Calculated properties

According to r2SCAN+rVV10, Ta2NbTe6 (space group #12) has a layer spacing in the crystal of 6.75 Å and a shortest contact between layers of 3.62 Å.